Simulation summary

In_P near the pseudomorphic In₀.₅Ga₀.₅As/InP(001) heterointerface, depth 5.2 Å in InP from interface 1, 4 In nearest neighbours | HSE06 hybrid DFT (remark: one site in one model; shallow levels aren't counted) | lowest-energy charge state with the Fermi level at the In₀.₅Ga₀.₅As valence band edge: 1 e | thermodynamically stable charge state at E_F = E_CBM in In₀.₅Ga₀.₅As: -1 e
an O vacancy with added H near the interface of Al2O3 on As-terminated In0.5Ga0.5As(001), 2.8 Å into the amorphous Al2O3 from interface 1, the upper As-terminated (001) face of In0.5Ga0.5As against Al2O3 | TASK (remark: one site in one model; shallow levels aren't counted; includes a wider rearrangement of the stack) | lowest-energy charge state with the Fermi level at the In₀.₅Ga₀.₅As valence band edge: 1 e | thermodynamically stable charge state at E_F = E_CBM in In₀.₅Ga₀.₅As: -1 e